Computed values

We ran transition-state theory on rev-vdW-DF2//r2SCAN+rVV10 on 1,3-diisopropylimidazol-2-ylidene adsorbed on amorphous SiO2 with 4.1×10¹⁴ OH/cm² (1.45 nm² cell) (remark: not checked against measurements; one patch of a glass that a learned potential made; the slab has a lower form) and found that its Arrhenius activation energy for molecular desorption (250 °C) is 1.46 eV, its log10 of the molecular desorption rate constant in s⁻¹ at 150 °C is 0.9, its log10 of the molecular desorption rate constant in s⁻¹ at 250 °C is 4.2, its log10 of the molecular desorption rate constant in s⁻¹ at 350 °C is 6.5 and its log10 of the molecular desorption rate constant in s⁻¹ at 450 °C is 8.1.
We ran transition-state theory on optB88-vdW//r2SCAN+rVV10 on bis(diethylamino)silane adsorbed on a-Si3N4 with 4.3 NH2/nm² and 4.3 NH/nm² (2.33 nm² cell) (remark: not checked against measurements; one patch of a glass that a learned potential made; the slab has a lower form) and found that its Arrhenius activation energy for molecular desorption (250 °C) is 1.01 eV, its log10 of the molecular desorption rate constant in s⁻¹ at 150 °C is 6.8, its log10 of the molecular desorption rate constant in s⁻¹ at 250 °C is 9.1, its log10 of the molecular desorption rate constant in s⁻¹ at 350 °C is 10.7 and its log10 of the molecular desorption rate constant in s⁻¹ at 450 °C is 11.8.